Formula; Symmetry; System; Method; Remark; Result
a-In-Ga-Zn-O (In:Ga:Zn = 1:4:1) containing an H_i defect; -; charge +1, as a hydroxyl whose O is bonded to Ga at 1.87 Å, Ga at 1.98 Å, with the next O 2.33 Å from H; r2SCAN meta-GGA; "a learned potential made the glass; this method's wavenumbers just missed their lab check"; "harmonic O-H stretch wavenumber 3770 cm-1; O-H bond length 0.964 Å; Bader charge of H 0.59 e"
4H-silicon carbide; -; Fe interstitial, 4H polytype, charge +2, no free-carrier scattering, 1e20 defects/cm³; PBEsol (partly with r²SCAN force constants) + T-matrix and Boltzmann transport; "the same calculation in r2SCAN missed its lab check on dopants that give free carriers; the defect's scattering is probably a little low"; "mean phonon-defect scattering rate (2 THz) 0.39 ns⁻¹; mean phonon-defect scattering rate (3 THz) 2.2 ns⁻¹; mean phonon-defect scattering rate (4 THz) 7.5 ns⁻¹; mean phonon-defect scattering rate (6 THz) 45 ns⁻¹; mean phonon-defect scattering rate (8 THz) 130 ns⁻¹; mean phonon-defect scattering rate (12 THz) 120 ns⁻¹"
gaseous Zr(NH2)2(NMe2); -; name: diamido(dimethylamido)zirconium; binary-encounter-Bethe (BEB) theory on Hartree-Fock orbitals with an ωB97M-V threshold; "not checked against measurements; Hartree-Fock's electronic state may differ from DFT's"; "peak total electron-impact ionization cross section 18.2 Å²; electron energy at the peak of the ionization cross section 73 eV"
barium-doped HfO2 in the polar Pca2_1 phase, Ba on 3.12% of cation sites with compensating V_O on 1.56% of O sites; -; clamped to the polar phase's (111) plane at +2% biaxial strain, in its own lowest orientation, one quasi-random Hf31BaO63 cell; r²SCAN+rVV10; -; "mean Bader charge of Ba 1.53 e; mean Bader charge of Hf 2.73 e; mean Bader charge of O -1.37 e"
W(CO)6 on amorphous Al2O3 with 7.2 OH/nm²; -; coverage 0.90 per nm², intact; r²SCAN+rVV10; "one small patch, and a learned potential made the glass; the surface is metastable, as it has a lower form; a bond of the surface opens"; "deformation energy of the surface 0.04 eV; deformation energy of the adsorbate 0.03 eV; interaction energy of the deformed adsorbate and surface -0.88 eV; nonlocal dispersion term of the adsorption energy -0.44 eV"
adsorbate-free GaP(001) in the 2×4 mixed-dimer structure; -; neutral C atom on P's site, 2.36 nm² cell; rev-vdW-DF2//r²SCAN+rVV10; r2SCAN+rVV10 missed its lab check; "segregation energy from the seventh atomic layer to the third atomic layer (negative if favourable) 0.08 eV; segregation energy from the seventh atomic layer to the fifth atomic layer (negative if favourable) -0.08 eV"
2H-MoSe2 (P63/mmc) with Ta on 2% of the Mo sites (3.2×10²⁰ cm⁻³); -; bulk layered crystal, periodic array of neutral dopants, at the undoped r2SCAN+rVV10 lattice, no spin-orbit coupling; r²SCAN on r²SCAN+rVV10 geometries; not checked against measurements; "Fermi level below the valence band edge 0.160 eV; Fermi level below the conduction band edge 1.137 eV"
alpha-GeSe; Pnma; interstitial C, with the pure elements as reservoirs; rev-vdW-DF2 with HSE06 band edges; "a lower state may be missing; not checked against measurements"; "formation energy with Fermi level in mid gap 3.31 eV; most stable charge with Fermi level in mid gap -2 e"
gaseous HfCp2H⁺; -; singlet, cation of: bis(cyclopentadienyl)hydridohafnium; ωB97X-D3(BJ); -; zero-point energy 4.824 eV
bare Ru(0001) versus hydroxylated monoclinic ZrO2(-111), with 4.5 bridging OH per nm²; -; "initial uptake of tricarbonyl(trimethylenemethane)ruthenium after the inhibitor butanal (100 Pa; a layer with a one-molecule gap in each cell wherever it stays), precursor at 10 Pa"; transition-state theory on r²SCAN+rVV10 (no better than guessing on published processes); "this method missed its lab check on sticking probabilities; first steps on ideal surfaces, not a film's selectivity; the limits are for a further step that takes 1 s or no time; this approach missed its lab check on selectivity; uptake on Ru(0001) is rough; uptake on ZrO2 is rough"; "lower limit of log10 of the uptake rate on Ru(0001) over that on ZrO2 (150 °C) 6.8; lower limit of log10 of the uptake rate on Ru(0001) over that on ZrO2 (250 °C) 4.8; lower limit of log10 of the uptake rate on Ru(0001) over that on ZrO2 (350 °C) 4.3; upper limit of log10 of the uptake rate on Ru(0001) over that on ZrO2 (150 °C) 11.2; upper limit of log10 of the uptake rate on Ru(0001) over that on ZrO2 (250 °C) 11.5; upper limit of log10 of the uptake rate on Ru(0001) over that on ZrO2 (350 °C) 9.9"
non-crystalline In-Ga oxide of metal composition In:Ga = 1:5; -; "O atom (neighbours Ga at 1.89 Å (which has 5 O), Ga at 2.00 Å (6 O), In at 2.12 Å (4 O), Ga at 2.25 Å (6 O); 4.35 Å from the defect) at an O vacancy holding one H (charge 0; as H on metal; the missing O was bonded to 3 Ga; nearest metals Ga at 1.8 Å, Ga at 1.9 Å, Ga at 2.2 Å, Ga at 3.3 Å and In at 3.9 Å)"; HSE06 on r²SCAN geometries; "a learned potential made the glass; the structure isn't a minimum in HSE06; this form is never the stable one in HSE06"; "net s spin on the atom (in its PAW sphere) 0.010 electrons; net p spin on the atom (in its PAW sphere) 0.093 electrons"
germanium; Fd-3m; under a constant hydrostatic pressure of 8 GPa, in shear on (111) along [11-2], other stresses relaxed, stress and strain counted from the hydrostatic state; r2SCAN meta-GGA; -; "volume change (at 1.4% shear strain) 0.0 %; volume change (at 3.5% shear strain) 0.0 %; volume change (at 7% shear strain) -0.1 %; volume change (at 10.5% shear strain) -0.2 %; volume change (at 14% shear strain) -0.4 %; volume change (at 17.5% shear strain) -0.7 %"
the reaction Al(C2H5)* + H* → Al* + C2H6* on Al/Rh-terminated RhAl(110); -; -; rev-vdW-DF2; -; "Al-C distance in the transition state (breaking bond) 2.16 Å; C-H distance in the transition state (forming bond) 1.48 Å; magnitude of the transition state's imaginary frequency (rigid slab) 1238 cm-1; net Bader charge on the adsorbate in the transition state 1.01 e; zero-point correction to the forward barrier -0.02 eV"
bare Ru(0001); -; "HfI4 adsorbed on a full inhibitor layer of butanal (bound by butanal → C4H7O* + ½ H2; 3.8 per nm²), less one molecule per cell,, 1.57 nm² cell"; transition-state theory on optB88-vdW//r²SCAN+rVV10; "not checked against measurements; with estimated vibrations"; "Arrhenius activation energy of molecular desorption (250 °C) 2.23 eV; log10 of the rate constant of molecular desorption in s⁻¹ (150 °C) -8.1; log10 of the rate constant of molecular desorption in s⁻¹ (250 °C) -3.0; log10 of the rate constant of molecular desorption in s⁻¹ (350 °C) 0.5"
ScF3(100) at its fivefold site; -; reaction Sc* + 3 F* + 2 Sn(acac)2(g) → Sc vacancy + ScF(acac)2(g) + 2 SnF(acac)(g) at a top Sc atom (originally bonded to 5 F), 1.62 nm² cell; rev-vdW-DF2//r²SCAN+rVV10; "r2SCAN+rVV10 missed its lab check on which materials etch; the vacancy's form may be peculiar to r2SCAN+rVV10"; overall reaction energy per atom removed 3.53 eV
bare Cu2O(111); -; ordered monolayer of the phosphonic acid C12H11O3P (R-PO(OH)2 → RPO3H* + H*, R = biphenyl-4-yl, H* on a surface anion), 4.84 molecules per nm², 3 per cell; rev-vdW-DF2; "this kind of calculation missed its lab check; such changes were mostly too negative; a non-stoichiometric surface may be more stable; not every molecule is bonded to the surface; protons moved, so the layer isn't quite the equation's product; includes a rearrangement of the surface"; change in work function on coating (the step in the vacuum level, with no band bending) -1.49 eV
the reaction H2O* + O* → 2 OH* on Mo(321); -; -; r²SCAN+rVV10//rev-vdW-DF2; "the same calculation in rev-vdW-DF2 missed its lab check; no saddle, as the path falls straight to the products; the top lies below the separated reactants or products"; energy of the proposed path's top above the separately adsorbed reactants -0.05 eV
SiMe3(NEt2) adsorbed on dried amorphous SiO2, with strained, exposed Si and 1.4 free OH per nm²; -; coverage 0.69 per nm², intact; RPBE-D3//r²SCAN+rVV10; "the same calculation in r2SCAN+rVV10 missed its lab check; one small patch, and a learned potential made the glass; the surface is metastable, as it has a lower form"; adsorption energy (negative if bound) -1.49 eV
reaction 31 Ni(tmeda)Cl2(g) + 6 Si2Cl6(g) + 49 H2(g) → Ni31Si12(s) + 31 tmeda(g) + 98 HCl(g); -; tmeda: tetramethylethylenediamine; ωB97M-V with measured sublimation enthalpies and rev-vdW-DF2's formation energy of the solid; this method missed its lab check; reaction enthalpy at 298 K 41.13 eV
bare, unpassivated (110) NiAl; -; "C atom (bonded to 3 H and N; one of 2 alike) of intact adsorbed SiH3(NMe2), coverage 1.08 per nm²"; r²SCAN ΔSCF on r²SCAN+rVV10 geometries; its lab check passed, but had no case like this; core-level C 1s binding energy (from the Fermi level, calibrated to one measured line) 285.91 eV
gas-phase dissociative ionization e⁻ + n-C4H10 → nBu + H⁺ + 2 e⁻; -; parent molecule: butane; ωB97M-V//ωB97X-D3(BJ); -; thermochemical threshold energy at 0 K 17.73 eV
β-silicon nitride; -; Hf on the Si site, net spin 0 μB at charge 0 and 1 μB at charge -1; DD-r²SCAN + one-dimensional multiphonon theory with HSE06 coupling; "near or past the s-wave limit, so it only shows fast capture; such values missed their lab check badly, and real capture can be far faster"; direct multiphonon capture cross-section at 300 K (electron capture at charge 0) 1.3e-15 cm²
a-InGaZnO4 (low density, 5.53 g/cc); -; "Zn atom (neighbours O at 1.96, 1.98, 2.01 and 2.02 Å; H at 1.73 Å; nearest metal Zn at 2.81 Å; 1.73 Å from the defect) at interstitial H (charge 0; as H on metal; nearest metals Zn at 1.7 Å, Zn at 1.8 Å, Ga at 2.6 Å, Ga at 3.3 Å and Zn at 3.3 Å)"; r2SCAN meta-GGA; "a learned potential made the glass; the isotropic part lacks core polarization; this form is never the stable one in HSE06"; "isotropic ⁶⁷Zn hyperfine coupling -61.9 MHz; principal ⁶⁷Zn hyperfine value (smallest in size) -42.1 MHz; principal ⁶⁷Zn hyperfine value (middle in size) -63.1 MHz; principal ⁶⁷Zn hyperfine value (largest in size) -80.7 MHz"
reaction 3/4 WSi2(s) + WO2Cl2(g) → SiO2(s) + 7/4 W(s) + 1/2 SiCl4(g); -; -; RPBE//rev-vdW-DF2; this method missed its lab check, putting depositions too far uphill; "electronic reaction energy -2.79 eV; reaction free energy with each gas at 1 bar (200 °C) -2.08 eV; reaction free energy with each gas at 1 bar (300 °C) -1.95 eV; reaction free energy with each gas at 1 bar (400 °C) -1.81 eV"
tungsten; Im-3m; freestanding 1.83-nm-thick (111)-oriented thin film, 20 atomic layers, 300 K, current along [1-21]; PBEsol on rescaled r²SCAN geometries; not checked against measurements; "ballistic conductance per width 9.47 G₀/nm; ballistic conductance per cross-sectional area 0.403 ×10¹⁵ S/m²; ratio to the bulk's ballistic conductance per area 0.426; ratio to the bulk's conductivity (at the same constant relaxation time) 0.223"
non-crystalline In-Ga oxide of metal composition In:Ga = 3:1; -; "In atom (bonded to 5 O and 1 H; to 6 O without the defect; 2.07 Å from the defect) at an O vacancy holding two H (charge 0; as two H on metals; the missing O was bonded to 2 In and 2 Ga; nearest metals Ga at 2.1 Å, In at 2.1 Å, Ga at 2.2 Å, In at 2.5 Å and Ga at 3.3 Å)"; r2SCAN meta-GGA; "not checked against measurements; a learned potential made the glass; with the core hole its sign may differ"; "initial-state In 1s binding-energy shift (relative to its element's mean in the defect-free film) 0.18 eV; initial-state In 1s binding-energy shift (relative to the same atom without the defect) 0.14 eV"
Ga and Gd co-doped wurtzite AlN (12.5% and 12.5% of cation sites, respectively); -; stress-free, one quasi-random Al36Ga6Gd6N48 cell; r2SCAN meta-GGA; the same calculation in r2SCAN+rVV10 missed its lab check; electromechanical coupling kt² 6.5 %
OH-terminated amorphous HfO2 (6.7 OH nm⁻²); -; "Cl atom (in ClF, which has no bond to the surface; bonded to F) of reacted ClF3 (split into ClF (with no bond to the surface) and 2 × F (on Hf)), coverage 0.84 per nm²"; r²SCAN+rVV10; "one small patch, and a learned potential made the glass; other products may be lower"; "bond length Cl-F 1.70 Å; height above the adsorbate-free surface's top heavy atom -0.7 Å"
TiO2 in the rutile structure with Ba on 1 of the Ti sites and 1 O site left vacant in 8 formula units; -; lowest arrangement found, stress-free, space group Cm, the ideal rutile cell's axes a ≤ b; PBEsol on r²SCAN+rVV10 geometries; "not checked against measurements; the rutile cell is partly reconstructed"; "mean Born effective charge of O along a -2.52 e; mean Born effective charge of O along b -2.52 e; mean Born effective charge of O along c -2.85 e"
Ta(C2H5)I4* on Al-terminated Al3Ta(110); -; -; r²SCAN+rVV10//rev-vdW-DF2; the same calculation in rev-vdW-DF2 missed its lab check; formation energy (against Ta(s), CH4(g), HI(g) and H2(g)) -3.66 eV
CH2CH(ads) → CH2C(ads) + H(ads) on the Ni(111) surface; -; -; harmonic transition-state theory on optB88-vdW//rev-vdW-DF2; the same calculation in rev-vdW-DF2 missed its lab check on barriers; "log10 of the forward rate constant in s⁻¹ (200 °C) 10.5; log10 of the forward rate constant in s⁻¹ (300 °C) 11.0; log10 of the forward rate constant in s⁻¹ (400 °C) 11.3; log10 of the backward rate constant in s⁻¹ (300 °C, per site at unit coverages) 7.5"
monoclinic (P21/c) Hf0.5Zr0.5O2 with Sc on 6.25% of the cation sites and compensating vacancies on 1.56% of the O sites; -; clamped to the polar phase's (111) plane at +3% biaxial strain, in its own lowest orientation, one quasi-random Hf15Zr15Sc2O63 cell; r²SCAN+rVV10; not checked against measurements; "shortest edge of the pseudocubic cell 4.982 Å; middle edge of the pseudocubic cell 5.146 Å; longest edge of the pseudocubic cell 5.331 Å"